Computed values

NbSSe in P-6m2 by GFN1-xTB (tight binding) => electronic density of states near the Fermi level (within about 0.2 eV) 1.505 states/eV per atom
Nb3C2 in P63/mmc by RPBE => electronic density of states near the Fermi level (within about 0.2 eV) 0.651 states/eV per atom
Li3N-type Na3N, applied [0001]–[1-100] shear of +3.38% by PBEsol (remark: doubtful) => electronic density of states near the Fermi level (within about 0.2 eV) 0.101 states/eV per atom
B2 CoFe in Pm-3m, -1% uniaxial strain along [110] by PBE => electronic density of states near the Fermi level (within about 0.2 eV) 0.722 states/eV per atom, average electron speed at the Fermi level 3.422 10⁵ m/s, DOS spin polarization near E_F -61.90 %, maximum local spin moment 2.764 μB, energy relative to the unstrained structure 0.919 meV per atom, stress along the uniaxial loading direction (positive for tension) -2.370 GPa; vs experiment: unstrained CoFe (ordered CsCl type, Pm-3m): ordered moment = 3.05 μB (for Fe, approximate)
Ni3Al4 in C2/m by LDA => electronic density of states near the Fermi level (within about 0.2 eV) 0.257 states/eV per atom
CoNiGeSi in Pmc2_1, under uniaxial strain of -4.5% in the [100] direction, other dimensions fixed by LDA => electronic density of states near the Fermi level (within about 0.2 eV) 0.336 states/eV per atom, energy relative to the unstrained structure 17.02 meV per atom, stress along the uniaxial loading direction (positive for tension) -10.33 GPa
NbWMo in P3m1, at 2 GPa by rSCAN => electronic density of states near the Fermi level (within about 0.2 eV) 0.467 states/eV per atom, average electron speed at the Fermi level 8.099 10⁵ m/s
Sr2TiNbO6 in P4/mmm, applied [110]–[001] shear of +0.75% by PBEsol => electronic density of states near the Fermi level (within about 0.2 eV) 0.208 states/eV per atom, energy relative to the unstrained structure 0.189 meV per atom, shear stress σ_s 0.651 GPa
NbBiCl in P3m1 by LDA => electronic density of states near the Fermi level (within about 0.2 eV) 0.566 states/eV per atom, average electron speed at the Fermi level 4.270 10⁵ m/s
Ti3AlN4 in R-3m by LDA => electronic density of states near the Fermi level (within about 0.2 eV) 0.357 states/eV per atom
TeMoO6, two-dimensional (2D) nanosheet, biaxial strain ε_∥ = +4.5% by PBE => electronic density of states near the Fermi level (within about 0.2 eV) 0.318 states/eV per atom, energy relative to the unstrained structure 21.12 meV per atom, average in-plane stress σ_2D (+ tensile, − compressive) 3.096 N/m
rock-salt NbC in Fm-3m by LDA => electronic density of states near the Fermi level (within about 0.2 eV) 0.370 states/eV per atom, average electron speed at the Fermi level 8.001 10⁵ m/s
FeCo5Pd2 in P3m1 by LDA => electronic density of states near the Fermi level (within about 0.2 eV) 0.956 states/eV per atom, DOS spin polarization near E_F -41.44 %, maximum local spin moment 2.495 μB
Cu6SnGe in Pmm2 by r²SCAN => electronic density of states near the Fermi level (within about 0.2 eV) 0.244 states/eV per atom
WMoSi4 in C2/m, +2% biaxial strain in the (001) plane, other dimensions held by PBE => electronic density of states near the Fermi level (within about 0.2 eV) 0.099 states/eV per atom
ZrTiN2 in P-6m2, P3m1 before relaxation by PBE => electronic density of states near the Fermi level (within about 0.2 eV) 0.287 states/eV per atom, energy per atom referenced to the P-6m2 structure 0.00 meV per atom